We ran PBEsol ΔSCF on r2SCAN+rVV10 geometries on a Si atom (in ClH2Si; bonded to 2 H and Cl, and to O of the surface) of reacted SiH2Cl2 (split into ClH2Si (on O) and Cl (on Al)) on bare amorphous Al2O3 (coverage 0.90 per nm²) (remark: not checked against measurements; one small patch, and a learned potential made the glass; other products may be lower) and found that its Si 2p3/2 binding energy minus that of Si coordinated by 2 H and 2 Cl in gas-phase SiH2Cl2 is -0.74 eV. We ran r2SCAN+rVV10//rev-vdW-DF2 on the reaction Al(iPr-amd)(CH3)2* → Al(CH3)2* + iPr-amd* on Al/Cu-terminated θ-CuAl2(101) (iPr-amd: N,N'-diisopropylacetamidinate) (remark: this method puts whole depositions too far uphill) and found that its ΔE_rxn (species adsorbed separately) is -0.08 eV. When a Ba dopant on an Al site (Ba(Al)) in Al3InP4 (P-43m, cubic) (ordered phase of the alloy) is calculated with r2SCAN with HSE06 band edges (remark: a further charge may be stable; this method missed its lab check), the upper limit of the stable charge-state range is 2 e and the minimum stable charge state is -1 e. We ran PBEsol on HSE06 geometries on an O dopant on a P site complexed with a S dopant on a P site (O(P)–S(P)) in GaP (gallium monophosphide) (charge +1, spin 1/2, about Cs symmetry, nucleus: S with 4 Ga at 2.42 to 2.46 Å, part of the defect, 2.46 Å from the atom with the most spin) (remark: this charge is never the stable one) and found that its ³³S nuclear quadrupole coupling constant is 1.76 MHz and its Voronoi spin population of the atom is 0.054 electrons. We ran LAK on r2SCAN geometries on an O atom (bonded to 2 In and 1 Ga; 3.91 Å from the defect) at an O vacancy (charge 0; the missing O was bonded to 3 In and 1 Ga; nearest metals Ga at 1.6 Å, In at 1.8 Å, In at 2.6 Å, In at 2.7 Å and Ga at 3.2 Å) in amorphous In-Ga-Zn oxide (In:Ga:Zn = 1:4:1) (remark: such values missed their lab check; a learned potential made the glass) and found that its oxygen-17 quadrupolar coupling C_Q is 3.58 MHz. We ran rev-vdW-DF2 on the surface dissociation step HCHO* + * → CH2* + O* on Co/Si-terminated CoSi2(110) (remark: not checked against measurements) and found that its ΔE_rxn (species adsorbed separately) is -1.32 eV. When a single Co adatom on Fe(100) is calculated with RPBE, the closest Fe separation at the diffusion saddle point (lowest-barrier hop) is 2.21 angstrom, the Δz from the clean surface's topmost atom, at the saddle point of the hop with the lowest activation energy is 1.22 angstrom, the net Bader charge at the saddle point of the lowest-energy hopping path is -0.14 e and the adatom local spin magnetic moment, magnitude, by Hirshfeld analysis at the saddle of the minimum-barrier hop is 2.13 Bohr magnetons. When one triplet O2 molecule in glassy ZrSiO4 (at one cell's bottleneck, in a ring of 5 Zr, 4 Si and 9 O atoms, centred 2.01 Å from the nearest atom of the undisturbed glass, closest contact O to O 2.44 Å) is calculated with transition-state theory on r2SCAN+rVV10 (remark: not checked against measurements; a learned potential made the glass; bonds of the glass change; the search can miss sites where the gas takes an electron or reacts; uncertain by an order of magnitude or more; a real film may be far more permeable), the log_10 of the 25 °C dilute-gas permeability through that cell, expressed in mol s⁻¹ m⁻¹ Pa⁻¹ is -32.9, the log_10 of the 200 °C dilute-gas permeability through that cell, expressed in mol s⁻¹ m⁻¹ Pa⁻¹ is -26.3, the log_10 of the 400 °C dilute-gas permeability through that cell, expressed in mol s⁻¹ m⁻¹ Pa⁻¹ is -23.0 and the log_10 of the 900 °C dilute-gas permeability through that cell, expressed in mol s⁻¹ m⁻¹ Pa⁻¹ is -19.4. We ran DFT (LDA) on monoclinic (P21/c) ZrO2 with Ge on 6.25% of the cation sites and Sn on 6.25% of the cation sites (stress-free, one quasi-random Zr28Ge2Sn2O64 cell) (remark: not checked against measurements) and found that its shortest pseudocubic lattice parameter is 5.073 angstrom, its length of the middle pseudocubic axis is 5.115 angstrom and its pseudocubic long-axis length is 5.287 angstrom. We ran DD-PBE0 on HSE06 geometries on a Mg dopant on a B site complexed with a N vacancy defect (Mg(B)–Vac(N)) in BN (boron nitride) (F-43m, cubic) (charge -1, spin 1/2, about Cs symmetry, nucleus: N with 4 B at 1.54 to 1.59 Å, 4.12 Å from the atom with the most spin, mean of 2 alike) and found that its isotropic part of the nitrogen-14 hyperfine tensor is 8.01 MHz, its ¹⁴N anisotropic hyperfine constant b (A∥ = a + 2b) is 1.04 MHz, its ¹⁴N quadrupole coupling constant e²qQ/h is -0.20 MHz and its Voronoi spin population of the atom is 0.019 electrons. We ran PBEsol with a finer k-mesh on r2SCAN+rVV10 geometries on a shorted capacitor of wurtzite AlN (0001) between O-ended RuO2(101) electrodes (8 cation planes thick, rutile RuO2 strained to fit the film, single domain, polarized from bottom to top, with one N vacancy in the outermost layer at the top interface, one per 50 Å², neutral cell) (remark: not checked against measurements; an electrode reconstructed) and found that its uncorrected E_vac relative to N2 at 0 K is 3.83 eV. We ran RPBE on a single F adatom on Nb(100) (remark: the same calculation in r2SCAN+rVV10 missed its lab check on barriers) and found that its Ea for hopping along the fast-diffusion direction is 0.136 eV. We ran r2SCAN+rVV10 on the band of the Si-Cl stretch of Cl bonded to Si (2 modes per cell) at the reacting site after the step HfCl3* → HfCl2* + Cl* (earlier: HfCl4 dissociates at its bond to Cl) on bare Si(100), with buckled dimers (p(2×2)) (1.2 nm² cell) (remark: the product may have lower forms) and found that its mean length of the bonds involved in the stretch is 2.074 angstrom and its axial component of the bond's Cartesian interatomic force constant is 13.7 eV/Å². When the ligand transfer F* + BCl3 → Cl* + BFCl2, which hands Cl to a top La atom (originally bonded to 9 F; already with 2 Cl in place of as many F) on LaF3(0001) (1.33 nm² cell) is calculated with r2SCAN+rVV10 (remark: this method missed its lab check on barriers; other bonds change too; the saddle may be that of another motion), the intrinsic activation energy (relative to the adsorbed reactant) is 0.28 eV, the TS energy relative to separated reactants is -0.95 eV and the reverse reaction barrier with the products still adsorbed is 0.21 eV. When the aqueous cleavage of the Si-O bond of Si(CH3)(OH)2-OSiH3 (a cluster model of a low-k organosilicate) by F⁻ (4 further explicit waters, etchant at 1 mol/L, associative path) is calculated with r2SCAN-D4/SMD//B3LYP-D4 (remark: this method missed its lab check; the change with temperature is unreliable), the log10 of the per-bond transition state theory rate in s⁻¹ at 80 °C in 1 M etchant is 3.2. We ran harmonic transition-state theory on r2SCAN+rVV10//rev-vdW-DF2 on the transfer of one hydrogen atom from CH2CHCH* to the surface, leaving CH2CCH*, on RhAl(110) (Al/Rh-terminated, 5.9 preadsorbed Al(CH3)/nm²) (A = 1.01 nm²) (remark: the same calculation in rev-vdW-DF2 missed its lab check on clean surfaces' barriers; an adsorbed state may be short-lived; the barrier may be far too high, as the path may not begin at the reactant's lowest pose; the layer rearranges into a higher form than its reference, and a lower one may exist; only an estimate, as no saddle converged) and found that its log10 of the reverse rate coefficient in s⁻¹ per surface site at 300 °C, for unit coverages of the reacting species is 4.6.